DFT results

cubic GaAs, As self-interstitial (As$_{\mathrm{i}}$), charge 0, spin 1/2, about Cs symmetry, nucleus: As with 4 Ga at 2.43 to 2.48 Å, 4.63 Å from the atom with the most spin, mean of 2 alike
functional: HSE06
remark: the isotropic part lacks core polarization; in a test radical the isotropic part was over 25% off the all-electron value
isotropic ⁷⁵As hyperfine coupling a: 114 MHz
axial ⁷⁵As hyperfine coupling b (A∥ = a + 2b): 11.8 MHz

α-quartz SiO$_{2}$ (P3$_{2}$21, No. 154), vacancy–As complex (VO–AsSi), charge 0, spin 1/2, about C1 symmetry, nucleus: As with 3 O at 1.77 to 1.78 Å, part of the defect, 2.93 Å from the atom with the most spin
functional: HSE06
remark: the isotropic part lacks core polarization; in a test radical the isotropic part was over 25% off the all-electron value
isotropic ⁷⁵As hyperfine coupling a: 1700 MHz
axial ⁷⁵As hyperfine coupling b (A∥ = a + 2b): 43.4 MHz